Simulation summary

supported Re_5 cluster on a single layer of WS2, lowest form found, unreacted with the surface by r²SCAN+rVV10 (remark: this method missed its lab check; the intact adatom is only metastable) => binding energy per atom relative to isolated adatoms (positive = bound) 3.20 eV
Co (space group P63/mmc, #194), decohesion at a (0001) layer of hafnium atoms substituting for cobalt, 4.78 Hf per nm² or 1 per 4 primitive cells of the plane, neutral cell, cut between atomic planes 1.98 Å apart by r²SCAN+rVV10 on rescaled PBEsol geometries (remark: the same calculation in PBEsol missed its lab check) => E_seg per Hf atom (bulk → relaxed cleavage surface, negative values weaken cohesion) -0.74 eV, relative change in relaxed W_sep vs. the pure crystal -11.0 %
the reaction W(C6H6)2(g) + 9 CH3OH(g) → W(s) + 9 CO(g) + 12 CH4(g) by RPBE//rev-vdW-DF2 (remark: this method missed its lab check, putting depositions too far uphill) => ΔE_rxn (electronic) -4.00 eV, free energy change of the reaction at 200 °C, 1 bar of each gas -12.64 eV, free energy change of the reaction at 300 °C, 1 bar of each gas -14.19 eV, free energy change of the reaction at 400 °C, 1 bar of each gas -15.72 eV
Ge(111) surface with each topmost Ge atom bonded to one H atom, etch step (*Ge)GeH2(OH) → *GeH + GeH(OH)(g) (GeH(OH) leaving), 1.25 nm² cell by r²SCAN+rVV10 => difference in outward supercell dipole between the transition state and the starting surface (TS minus surface) 0.35 e Å, Hirshfeld charge at the saddle point on the H atom taking part in the reaction -0.03 e, change in outward dipole moment per cell after the reaction step and removal of any gaseous product, relative to the surface before the step 0.14 e Å